First-principles data

adsorbed SiH3(NiPr2) on bare W(110) (coverage 0.88 per nm², reacted: split into SiC6H16N (on W) and H (on W), 1 C-H bond opened) was studied in r²SCAN+rVV10 (remark: this method missed its lab check; other products may be lower), where its energy change on reactive adsorption of the gas-phase molecule (negative if exothermic) equals -4.45 eV. AlHMe2 adsorbed on Si(100)-(2×1), with one H on each dimer atom (coverage 0.85 per nm², reacted: 1 of its H on 1 Si, its Al on 1 Si, inserted into a surface bond, and in the surface 1 Si-Si bond opened) was studied in r²SCAN+rVV10 (remark: not checked against measurements; counts from the monomer, though the vapour can be largely dimers; other products may be lower), where its energy change on reactive adsorption of the gas-phase molecule (negative if exothermic) equals -0.83 eV. SiCl4/NiAl(110), clean surface (coverage 1.08 per nm², reacted: split into SiCl3 (on Al and Ni) and Cl (on Al and Ni), 1 Si-Cl bond opened) was studied in rev-vdW-DF2 (remark: the same calculation in r2SCAN+rVV10 missed its lab check; other products may be lower), where its energy change on reactive adsorption of the gas-phase molecule (negative if exothermic) equals -1.46 eV. adsorbed HF on bare amorphous HfO2 (coverage 0.84 per nm², reacted: split into F (on Hf) and H (on O), 1 F-H bond opened) was studied in ωB97M-V//r²SCAN+rVV10 (remark: not checked against measurements; one small patch, and a learned potential made the glass; other products may be lower), where its energy change on reactive adsorption of the gas-phase molecule (negative if exothermic) equals -2.89 eV. Hf(OEt)4 adsorbed on α-cristobalite SiO2(101) with 4.9 single silanols per nm² (coverage 0.61 per nm², reacted: HfC8H21O4 (with H from the surface, on O)) was studied in rev-vdW-DF2//r²SCAN+rVV10 (remark: the same calculation in r2SCAN+rVV10 missed its lab check; counts from the monomer, though the vapour can be largely dimers; other products may be lower), where its energy change on reactive adsorption of the gas-phase molecule (negative if exothermic) equals -1.92 eV. SiH(NMe2)3 adsorbed on bare amorphous InGaZnO4 (coverage 0.86 per nm², reacted: split into SiC6H18N3 (on O and Zn) and H (on Ga), 1 Si-H bond opened) was studied in r²SCAN+rVV10 (remark: not checked against measurements; one small patch, and a learned potential made the glass; other products may be lower), where its energy change on reactive adsorption of the gas-phase molecule (negative if exothermic) equals -3.19 eV. GeH4 adsorbed on bare Mo(110) (coverage 0.89 per nm², reacted: split into GeH (on Mo) and 3 × H (on Mo), 3 Ge-H bonds opened) was studied in r²SCAN+rVV10 (remark: this method missed its lab check), where its energy change on reactive adsorption of the gas-phase molecule (negative if exothermic) equals -4.53 eV. Within r²SCAN+rVV10, SiCl4 on GaN(0001) with F:top-Ga = 3:4 (coverage 0.95 per nm², reacted: split into SiCl3 (on F) and Cl (on Ga), 1 Si-Cl bond opened) (remark: not checked against measurements; the slab has an unscreened polarization field; other products may be lower) is found to have an energy change on reactive adsorption of the gas-phase molecule (negative if exothermic) of -1.78 eV. Within r²SCAN+rVV10, ZnEt2 adsorbed on bare CoSi2(111), ending in a Si-Co-Si trilayer (coverage 0.91 per nm², reacted: split into ZnC2H5 (on Co and Si) and C2H5 (on Si), 1 Zn-C bond opened) (remark: not checked against measurements) is found to have an energy change on reactive adsorption of the gas-phase molecule (negative if exothermic) of -2.79 eV. Within HSE06-D3//r²SCAN+rVV10, Si2H6 adsorbed on the clean m-ZrO2(-111) surface (coverage 0.75 per nm², reacted: split into SiH3 (on O) and SiH3 (on Zr), 1 Si-Si bond opened) (remark: not checked against measurements; other products may be lower) is found to have an energy change on reactive adsorption of the gas-phase molecule (negative if exothermic) of -1.65 eV. Within rev-vdW-DF2//r²SCAN+rVV10, BCl3 adsorbed on bare rutile SnO2(110) (coverage 0.78 per nm², reacted: split into BCl2 (on O and Sn) and Cl (on Sn), 1 B-Cl bond opened) (remark: not checked against measurements; depends on the slab's thickness; other products may be lower) is found to have an energy change on reactive adsorption of the gas-phase molecule (negative if exothermic) of -2.71 eV. Within rev-vdW-DF2//r²SCAN+rVV10, adsorbed O2 on a bare β-Si3N4 (0001) surface (coverage 0.67 per nm², reacted: split into O (on N and Si) and O (on Si), 1 O-O bond opened) (remark: not checked against measurements; the surface is metastable, as it has a lower form; other products may be lower) is found to have an energy change on reactive adsorption of the gas-phase molecule (negative if exothermic) of -2.61 eV. Within r²SCAN+rVV10, SF6* on hexagonal La2O3(0001) hydroxylated to 10.0 OH per nm² (coverage 0.83 per nm², reacted: split into SF4 (unbound) and 2 × F (on La), 2 S-F bonds opened) (remark: not checked against measurements; one of several forms of this termination; the surface is metastable, as it has a lower form; other products may be lower) is found to have an energy change on reactive adsorption of the gas-phase molecule (negative if exothermic) of -1.89 eV. trisilylamine adsorbed on bare Ge(100), with buckled dimers (p(2×2)) (coverage 0.78 per nm², reacted: split into Si3NH8 (on Ge) and H (on Ge), 1 Si-H bond opened) was studied in HSE06-D3//r²SCAN+rVV10 (remark: the same calculation in r2SCAN+rVV10 missed its lab check; other products may be lower), where its energy change on reactive adsorption of the gas-phase molecule (negative if exothermic) equals -2.25 eV. Within vdW-DF2, TiCl4 over Ru(0001) partly covered by a (2×2) O adlayer of one-quarter monolayer in hcp threefold hollows (coverage 0.99 per nm², reacted: split into TiCl3 (on O and Ru) and Cl (on Ru), 1 Ti-Cl bond opened) (remark: not checked against measurements; other products may be lower) is found to have an energy change on reactive adsorption of the gas-phase molecule (negative if exothermic) of -1.98 eV. Within r²SCAN+rVV10, Al(CH3)3 on a clean Ta(110) slab (coverage 0.81 per nm², reacted: split into AlC2H5 (on Ta), H (on Ta) and CH3 (on Ta), 1 Al-C and 1 C-H bonds opened) (remark: this method missed its lab check; counts from the monomer, though the vapour can be largely dimers; other products may be lower) is found to have an energy change on reactive adsorption of the gas-phase molecule (negative if exothermic) of -4.01 eV. WF6/fluorinated w-ZnO(10-10) (11.9 F nm⁻²) (coverage 0.75 per nm², reacted: split into WF5 (on O and Zn) and F (on Zn), 1 W-F bond opened) was studied in r²SCAN+rVV10 (remark: not checked against measurements; the surface is metastable, as it has a lower form; other products may be lower), where its energy change on reactive adsorption of the gas-phase molecule (negative if exothermic) equals -1.20 eV. Within rev-vdW-DF2, Br2 adsorbed on bare cubic TaN(100), distorted (coverage 0.65 per nm², reacted: split into 2 × Br (on Ta), 1 Br-Br bond opened) (remark: the same calculation in r2SCAN+rVV10 missed its lab check; the thin slab distorts; the surface is metastable, as it has a lower form) is found to have an energy change on reactive adsorption of the gas-phase molecule (negative if exothermic) of -5.13 eV. HfCp2Me2 adsorbed on bare α-MoO3(010) (coverage 0.77 per nm², reacted: its Hf on 1 O, rearranged, and in the adsorbate 1 Hf-C bond opened and 1 Hf-H and 1 C-C bonds formed) was studied in r²SCAN+rVV10 (remark: not checked against measurements; electrons probably enter the slab's conduction band, so it's sensitive to the cell and method; other products may be lower), where its energy change on reactive adsorption of the gas-phase molecule (negative if exothermic) equals -3.30 eV. N2H4 adsorbed on TiN(111), with a full layer of O in the places of the next N, and H on one O in three (coverage 1.08 per nm², reacted: N2H5 (with H from the surface, unbound)) was studied in r²SCAN+rVV10 (remark: not checked against measurements; an idealized termination; other products may be lower), where its energy change on reactive adsorption of the gas-phase molecule (negative if exothermic) equals -0.96 eV. N2O on the bare (010) surface of orthorhombic NiSi (Pnma, b the shortest lattice parameter) (coverage 0.89 per nm², reacted: split into N2 (on Ni) and O (on Si), 1 N-O bond opened) was studied in rev-vdW-DF2 (remark: not checked against measurements; the thin slab distorts; the surface is metastable, as it has a lower form; other products may be lower), where its energy change on reactive adsorption of the gas-phase molecule (negative if exothermic) equals -4.43 eV. Within RPBE-D3//r²SCAN+rVV10, the H2S/α-Al2O3(1-102) adsorption system, bare surface (coverage 0.82 per nm², reacted: split into SH (on Al) and H (on O), 1 S-H bond opened) (remark: not checked against measurements; other products may be lower) is found to have an energy change on reactive adsorption of the gas-phase molecule (negative if exothermic) of -1.34 eV. BCl3 on the clean bixbyite Y2O3(111) surface (coverage 0.52 per nm², reacted: split into BCl2 (on O) and Cl (on Y), 1 B-Cl bond opened) was studied in r²SCAN+rVV10 (remark: not checked against measurements; other products may be lower), where its energy change on reactive adsorption of the gas-phase molecule (negative if exothermic) equals -4.29 eV. Within RPBE-D3//r²SCAN+rVV10, adsorbed NH3 on hydroxylated anatase-TiO2(001), 4.7 terminal OH/nm² (coverage 0.78 per nm², reacted: NH4 (with H from the surface, unbound)) (remark: not checked against measurements; the real surface's reconstruction is left out; other products may be lower) is found to have an energy change on reactive adsorption of the gas-phase molecule (negative if exothermic) of -0.87 eV. AlMe2Cl adsorbed on Ir(111), with a quarter layer of O in fcc hollows (2×2) (coverage 0.98 per nm², reacted: split into AlCH3Cl (on Ir and O) and CH3 (on O), 1 Al-C bond opened) was studied in rev-vdW-DF2 (remark: not checked against measurements; counts from the monomer, though the vapour can be largely dimers; other products may be lower), where its energy change on reactive adsorption of the gas-phase molecule (negative if exothermic) equals -3.04 eV. Within rev-vdW-DF2, Ni(EtCp)2 adsorbed on bare Cu(111) (coverage 0.67 per nm², reacted: split into NiC7H9 (on Cu) and C7H9 (on Cu), 5 Ni-C bonds opened) (remark: the same calculation in r2SCAN+rVV10 missed its lab check; other products may be lower) is found to have an energy change on reactive adsorption of the gas-phase molecule (negative if exothermic) of -2.30 eV. HF/hydroxylated β-Ga2O3(010) with terminal and bridging OH coverages of 5.8 and 5.8 nm⁻² respectively (coverage 0.73 per nm², reacted: split into F (on Ga) and OH2 (with OH from the surface, unbound), 1 F-H bond opened) was studied in RPBE-D3//r²SCAN+rVV10 (remark: not checked against measurements; other products may be lower), where its energy change on reactive adsorption of the gas-phase molecule (negative if exothermic) equals -0.99 eV. Within vdW-DF2, Si(OEt)4 adsorbed on bare RuAl(110) (coverage 1.00 per nm², reacted: split into SiC6H15O3 (on Al and Ru) and C2H5O (on Al and Ru), 1 Si-O bond opened) (remark: the same calculation in r2SCAN+rVV10 missed its lab check; other products may be lower) is found to have an energy change on reactive adsorption of the gas-phase molecule (negative if exothermic) of -1.14 eV. hexafluoroacetylacetone (enol) adsorbed on bare AlN(10-10) (coverage 1.08 per nm², reacted: split into C5H2O2F5 (on Al and N) and F (on Al), 1 O-H and 1 C-F bonds opened and 1 O-H bond formed) was studied in r²SCAN+rVV10 (remark: not checked against measurements; other products may be lower), where its energy change on reactive adsorption of the gas-phase molecule (negative if exothermic) equals -5.48 eV.